First-principles data

We ran r²SCAN on Te substituting for Mg in MgO2 (Pa-3) (1 in 16) and found that its total spin moment per cell is 2 μ_B and its largest local magnetic moment (spin contribution) is 0.185 μ_B. When a S-for-Se substitution (site 3 of 7) in triclinic Nb2W2Se7Te (P1, triclinic) (1 out of 14) is calculated with optB88-vdW, the electronic DOS in a window of about ±0.4 eV centered on the Fermi energy is 0.523 states/eV per atom. When a neutral Pd-on-Bi antisite defect (4-fold site) in tetragonal Sr2Pd4GeBi3 (P-4m2, tetragonal) (30 atoms/cell) is calculated with r²SCAN, the electronic DOS in a window of about ±0.4 eV centered on the Fermi energy is 0.495 states/eV per atom. We ran SevenNet-l3i5 (machine-learned potential) on monoclinic Ga4P3Sb (Cm, monoclinic) and found that its average volume per atom is 22.8 Å3/atom. We ran GGA-PBEsol on In substituting for Fe (next to 4 Fe and 4 Ga) in D03 Fe3Ga (Fm-3m) (1 in 24) and found that its electronic DOS in a window of about ±0.4 eV centered on the Fermi energy is 0.892 states/eV per atom, its spin polarisation near the Fermi level is -25.49 %, its total spin moment per cell is 45.7 μ_B and its largest local magnetic moment (spin contribution) is 2.428 μ_B. We ran GGA-PBEsol on CsRbKCdF5 (Imm2) and found that its average volume per atom is 20.0 Å3/atom. When KNa2Pb2Cl8 (P-1) is calculated with PET-MAD-S 1.6 (machine-learned potential), the bulk modulus B0 is 10 GPa. We ran v2-sregTM on a Cd-for-Ag substitution in monoclinic La4Au3Ag (Pm, monoclinic) (1 out of 4) and found that its electronic DOS in a window of about ±0.4 eV centered on the Fermi energy is 0.959 states/eV per atom. When the (010) face of monoclinic Ti5MoC6 (C2/m, monoclinic) (4.6-Å-thick slab) is calculated with r²SCAN, the surface energy is 3.76 J/m². When monoclinic Mg2Ag2Ga2Se5I (Cm, monoclinic) (middle impurity pair) is calculated with r2SCAN+SOC, the theoretical energy gap between occupied and unoccupied states is 0.000 eV. We ran HSE on a S-for-Se substitution in hexagonal Hf4AlC2Se (P-6m2, hexagonal) (1 out of 4) and found that its electronic DOS in a window of about ±0.4 eV centered on the Fermi energy is 0.189 states/eV per atom. We ran BEEF-vdW on FeGa5 (I4/mcm) and found that its electronic DOS in a window of about ±0.4 eV centered on the Fermi energy is 0.557 states/eV per atom, its spin polarisation near the Fermi level is -36.44 % and its largest local magnetic moment (spin contribution) is 1.169 μ_B. We ran r2SCAN+rVV10 on the (100) face of D022 NbAl3 (9.6-Å-thick slab) (remark: doubtful: it includes the strain energy of another functional's geometry) and found that its surface energy is 2.37 J/m². We ran GGA-PBEsol on N substituting for O (1-fold site) in CuSeO4 (Pnma) (1 in 32) and found that its largest local magnetic moment (spin contribution) is 0.701 μ_B. We ran optB88-vdW on trigonal KNiIrCl6 (P312, trigonal) and found that its largest local magnetic moment (spin contribution) is 1.423 μ_B. When the (100) face of tetragonal BaAg2Zn2 (I4/mmm, tetragonal) (7.1-Å-thick slab) is calculated with r2SCAN+SOC, the work function Φ is 3.19 eV.